Calculated properties

Task: estimate the r2SCAN+rVV10 result for a surface N atom (bonded to H and Si, and to Ga of the adsorbate; accepting an H bond from N, donating an H bond to N; level with the adsorbate-free surface's top heavy atom) beside the adsorbed product of the step N-H* + GaMe3 → N-GaMe2* + CH4 on β-Si3N4(0001) with 6.0 NH2 and 6.0 NH per nm² (coverage 0.67 per nm²) (remark: the product may have lower forms).
Answer: bond length N-H 1.02 Å, bond length N-Si 1.72 Å, bond length N-Ga (to the adsorbate) 1.82 Å, hydrogen-bond length from H to its acceptor (accepted from N) 2.38 Å and hydrogen-bond length from H to its acceptor (donated to N) 1.97 Å

Q: What does r2SCAN+rVV10 give for a surface N atom (bonded to H and 3 Al; donating an H bond to N; 1.8 Å below the surface's top heavy atom; one of 6 alike) of AlN(10-10) fully covered with Al-NH2 and N-H groups (one NH2 per top Al, one H per top N)?
A: The bond length N-H is 1.03 Å, the shortest bond length N-Al is 1.88 Å, the longest bond length N-Al is 1.90 Å and the hydrogen-bond length from H to its acceptor (donated to N) is 2.24 Å.

Q: What does r2SCAN+rVV10 give for an N atom (bonded to 2 H and C, and to Si of the surface) of intact adsorbed aniline on dehydrated a-SiO2 surface carrying free OH groups (1.4 per nm²) alongside strained, exposed Si atoms (coverage 0.69 per nm²) (remark: one small patch, and a learned potential made the glass; the surface is metastable, as it has a lower form)?
A: The bond length N-H is 1.02 Å, the bond length N-C is 1.47 Å, the bond length N-Si (to the surface) is 1.92 Å and the height above the adsorbate-free surface's top heavy atom is 0.2 Å.